{"compound": "P", "system": "two-dimensional (2D) nanosheet", "method": "vdW-DF-cx", "average two-dimensional elastic modulus E_2D [N/m]": 55.60}
{"compound": "niobium selenide NbSe2", "system": "two-dimensional (2D) nanosheet", "method": "MACE-MPA-0 (machine-learned potential)", "average two-dimensional elastic modulus E_2D [N/m]": 71.39}
{"compound": "YOCl", "system": "two-dimensional (2D) nanosheet", "method": "PET-MAD-S 1.6+D3(BJ) (machine-learned potential)", "average two-dimensional elastic modulus E_2D [N/m]": 121.6}
{"compound": "Bi2Te3", "system": "sheet", "method": "SevenNet-l3i5 (machine-learned potential)", "average two-dimensional elastic modulus E_2D [N/m]": 33.35}
{"compound": "TiSSe", "system": "two-dimensional (2D) nanosheet", "method": "DFT (PBEsol)", "average two-dimensional elastic modulus E_2D [N/m]": 75.67}
{"compound": "C", "system": "two-dimensional (2D) nanosheet", "method": "DFT (PBEsol)", "average two-dimensional elastic modulus E_2D [N/m]": 345.3}
{"compound": "hafnium selenide HfSe2", "system": "two-dimensional (2D) nanosheet", "method": "CHGNet 0.3.0 (machine-learned potential)", "average two-dimensional elastic modulus E_2D [N/m]": 22.34}
{"compound": "tin selenide SnSe2", "system": "two-dimensional (2D) nanosheet", "method": "PET-OMAD-S+D3(BJ) (machine-learned potential)", "average two-dimensional elastic modulus E_2D [N/m]": 57.96}
{"compound": "NbS2Cl2", "system": "two-dimensional (2D) nanosheet", "method": "PET-MAD-S 1.6 (machine-learned potential)", "average two-dimensional elastic modulus E_2D [N/m]": 52.83}
{"compound": "copper bromide CuBr", "system": "two-dimensional (2D) nanosheet", "method": "DFT (PBEsol)", "average two-dimensional elastic modulus E_2D [N/m]": 26.46}
{"compound": "SnPtS4", "system": "sheet", "method": "PET-MAD-S 1.6+D3(BJ) (machine-learned potential)", "average two-dimensional elastic modulus E_2D [N/m]": 77.42}
{"compound": "ordered In0.5Ga0.5Se", "system": "two-dimensional (2D) nanosheet", "method": "r2SCAN meta-GGA", "average two-dimensional elastic modulus E_2D [N/m]": 62.60}
{"compound": "GeSSe", "system": "two-dimensional (2D) nanosheet", "method": "DFT (PBE)", "remark": "doubtful: the smearing may have much effect on the result", "average two-dimensional elastic modulus E_2D [N/m]": 54.57}
{"compound": "Hf2N2IBr", "system": "two-dimensional (2D) nanosheet", "method": "DFT (PBE)", "average two-dimensional elastic modulus E_2D [N/m]": 139.0}
{"compound": "molybdenum sulfide MoS2", "system": "two-dimensional (2D) nanosheet", "method": "DFT-LDA", "average two-dimensional elastic modulus E_2D [N/m]": 138.3}
{"compound": "cadmium chloride CdCl2", "system": "two-dimensional (2D) nanosheet", "method": "PET-OMat-S (machine-learned potential)", "average two-dimensional elastic modulus E_2D [N/m]": 23.87}
{"compound": "WSSe", "system": "sheet", "method": "DFT (PBEsol)", "average two-dimensional elastic modulus E_2D [N/m]": 138.6}
{"compound": "zinc tin oxide ZnSnO2", "system": "two-dimensional (2D) nanosheet", "method": "DFT-LDA", "average two-dimensional elastic modulus E_2D [N/m]": 36.48}
{"compound": "NaSbBr4", "system": "two-dimensional (2D) nanosheet", "method": "r2SCAN meta-GGA", "average two-dimensional elastic modulus E_2D [N/m]": 16.14}
{"compound": "ordered WSe1.5S0.5", "system": "two-dimensional (2D) nanosheet", "method": "DFT (PBE)", "average two-dimensional elastic modulus E_2D [N/m]": 122.6}
{"compound": "titanium tin sulfide Ti3SnS8", "system": "two-dimensional (2D) nanosheet", "method": "r2SCAN meta-GGA", "average two-dimensional elastic modulus E_2D [N/m]": 71.34}
{"compound": "GeSe", "system": "two-dimensional (2D) nanosheet", "method": "PET-OMAD-S (machine-learned potential)", "average two-dimensional elastic modulus E_2D [N/m]": 38.18}
{"compound": "SnSeTe", "system": "two-dimensional (2D) nanosheet", "method": "r2SCAN meta-GGA", "average two-dimensional elastic modulus E_2D [N/m]": 26.52}
{"compound": "cadmium bromide CdBr2", "system": "two-dimensional (2D) nanosheet", "method": "DFT (PBEsol)", "average two-dimensional elastic modulus E_2D [N/m]": 25.61}